{"formula": "Co4Ni3", "sg": "Immm", "case": "(110) surface, 4.0 Å film", "xc": "PET-OMat-S (machine-learned potential)", "surface energy σ [J/m^2]": 1.99}
{"formula": "Fe₂Al", "sg": "#141", "xc": "r2SCAN", "atomic volume [Å³/atom]": 12.5}
{"formula": "V₃Ru", "sg": "#225", "case": "(110) face, d_slab = 10.4 Å", "xc": "HSE06", "electron work function [eV]": 4.77}
{"formula": "NbPd14Al", "sg": "P4/mmm", "case": "neutral Nb-on-Pd antisite (site 1 of 5), 32-atom cell", "xc": "r2SCAN", "electronic density of states near the Fermi level (within about 0.4 eV) [states/eV per atom]": 0.772}
{"formula": "LaIrAs₂", "sg": "#166", "case": "(11-20) face, d_slab = 10.2 Å", "xc": "PBEsol", "calculated bandgap [eV]": 0.00}
{"formula": "Nb2Cu3Al", "sg": "P63/mmc", "case": "(10-10) surface, 12.8 Å film", "xc": "PBEsol", "remark": "doubtful: a missing or small moment may come from starting with too little spin, or none", "maximum local spin moment [Bohr magnetons]": 0.000}
{"formula": "Ti₂Pd₂Ag", "sg": "#127", "case": "(100) face, d_slab = 14.8 Å", "xc": "r²SCAN+D3(BJ)-ATM", "electron work function [eV]": 3.92}
{"formula": "Ag₂MnAlS₄", "sg": "#82", "xc": "PBEsol", "spin polarisation near the Fermi level [%]": 98.25, "maximum local spin moment [Bohr magnetons]": 3.584}
{"formula": "Sn3Ge3Si", "sg": "Cm", "case": "neutral Ge-on-Si antisite (site 1 of 2), 42-atom cell", "xc": "PBEsol", "electronic density of states near the Fermi level (within about 0.4 eV) [states/eV per atom]": 0.116}
{"formula": "ScZrRuIn", "sg": "#99", "case": "(110) face, d_slab = 4.5 Å", "xc": "r²SCAN+SOC", "electron work function [eV]": 3.94}
{"formula": "La₂CoAlO₆", "sg": "#148", "xc": "HSE06", "electron effective mass [m0]": 1.18}
{"formula": "ThCr2Si2-type SrCo₂Si₂", "case": "(100) face, d_slab = 7.8 Å", "xc": "PBEsol", "calculated bandgap [eV]": 0.00}
{"formula": "PbCGe2Si6", "sg": "Cm", "xc": "LAK", "remark": "doubtful: it includes the strain energy of another functional's geometry", "ΔHf [eV per atom]": 0.36}
{"formula": "Cd2OS", "sg": "Cm", "case": "neutral O vacancy (site 1 of 2), 32-atom cell, from the pure elements", "xc": "PBEsol", "formation energy E_f [eV]": 2.64}
{"formula": "Ca₃NiAl₃Si₂", "sg": "#189", "case": "(10-10) face, d_slab = 5.9 Å", "xc": "HSE06", "electron work function [eV]": 3.45}
{"formula": "V6Fe7", "sg": "R-3m", "xc": "PBEsol", "remark": "doubtful", "lowest Γ-point phonon frequency excluding acoustic modes (imaginary reported as negative) [cm-1]": 118.1}
{"formula": "V₉Mo₂", "sg": "#12", "case": "(110) face, d_slab = 7.9 Å", "xc": "r²SCAN+SOC", "remark": "doubtful: it includes the strain energy of another functional's geometry", "surface energy σ [J/m^2]": 2.95}
{"formula": "Au5In2Sb2", "sg": "P-3m1", "case": "(11-20) surface, 4.1 Å film", "xc": "r2SCAN", "electron work function [eV]": 4.73}
{"formula": "RbAgO₂", "sg": "#15", "case": "(100) face, d_slab = 16.3 Å", "xc": "vdW-DF-C09", "remark": "doubtful: it includes the strain energy of another functional's geometry", "surface energy σ [J/m^2]": 0.57}
{"formula": "Zr₄VIrGa₂", "sg": "#139", "xc": "r²SCAN+rVV10", "electronic density of states near the Fermi level (within about 0.4 eV) [states/eV per atom]": 0.754}
{"formula": "orthorhombic Ti₃Sn", "case": "(110) face, d_slab = 10.0 Å", "xc": "HSEsol", "calculated bandgap [eV]": 0.00}
{"formula": "BaIr", "sg": "#194", "case": "(11-20) face, d_slab = 10.5 Å", "xc": "WC", "remark": "doubtful: it includes the strain energy of another functional's geometry", "surface energy σ [J/m^2]": 0.89}
{"formula": "CaCuPtGe₂", "sg": "#119", "case": "(100) face, d_slab = 8.4 Å", "xc": "OFR2", "remark": "doubtful: it includes the strain energy of another functional's geometry", "surface energy σ [J/m^2]": 1.03}
{"formula": "WMoSe3Te", "sg": "P-3m1", "case": "In substituting for W, 16.7% In", "xc": "rev-vdW-DF2", "remark": "doubtful", "total spin moment per cell [Bohr magnetons]": 0.204, "maximum local spin moment [Bohr magnetons]": 0.046}
{"formula": "Y₂GeAs", "case": "(010)-cut slab, slab thickness of about 11 Å, surface indexed in the ordered cell", "xc": "PBEsol", "length of lattice vector a [Å]": 3.969, "lattice parameter b [Å]": 4.176, "average nearest-neighbor distance ⟨dNN⟩ [Å]": 2.816, "distance between the outermost atomic planes [Å]": 8.526}
{"formula": "MgSn5Te6", "sg": "C2/m", "case": "(010) surface, 19.8 Å film", "xc": "PBEsol", "VBM depth below vacuum [eV]": 4.49}
{"formula": "Pt₂Pd₇", "sg": "#189", "case": "(10-10) face, d_slab = 19.7 Å", "xc": "r²SCAN+SOC", "calculated bandgap [eV]": 0.00}
{"formula": "Sr₂YRh₄Sb₃", "sg": "#115", "xc": "HSE06", "remark": "doubtful: the average over energy may be far from the value at the Fermi level itself, and can even change the other way", "electronic density of states near the Fermi level (within about 0.4 eV) [states/eV per atom]": 0.475}
{"formula": "KCuSe", "sg": "#194", "case": "neutral K interstitial (Kᵢ), supercell size: 24 atoms, reference: pure elements", "xc": "AM05", "remark": "doubtful: it includes the strain energy of another functional's geometry", "formation energy E_f [eV]": 2.79}
{"formula": "SrCaSb", "sg": "#139", "case": "(100) face, d_slab = 4.8 Å", "xc": "r2SCAN", "VBM depth below vacuum [eV]": 2.56}
{"formula": "CaMgBi", "sg": "#139", "case": "(100) face, d_slab = 9.0 Å", "xc": "r²SCAN+SOC", "electronic density of states near the Fermi level (within about 0.2 eV) [states/eV per atom]": 0.343}
{"formula": "Sn2Si3C2Ge3", "sg": "C2", "case": "Fe substituting for Sn, 1 in 6", "xc": "MACE-MPA-0 (machine-learned potential)", "remark": "doubtful: it relaxed to a cell whose proportions differ from the given one's by over 8%", "ΔE_sub [eV]": -0.06}